Formula & Symmetry & Case & Theory & Remark & Result \\
\hline
rhombohedral intermetallic NiCu3 & R-3m & - & r²SCAN & - & mean magnitude of the group velocity on the Fermi surface 5.749 10⁵ m/s \\
TaReSi4 & C2/m & (100) surface, 7.9 Å film & PBE & - & mean density of states in a window of roughly ±0.2 eV centred on E_F 0.577 states/eV per atom \\
TaNb5N6 & P-6m2 & - & LDA & doubtful: it includes the strain energy of another functional's geometry & formation energy -1.58 eV atom⁻¹ \\
monoclinic Mo3SSe4Te & Cm & nanosheet, layer count 1 & PET-OMat-S+D3(BJ) (machine-learned potential) & - & cleavage energy E_cl 0.55 J/m2 \\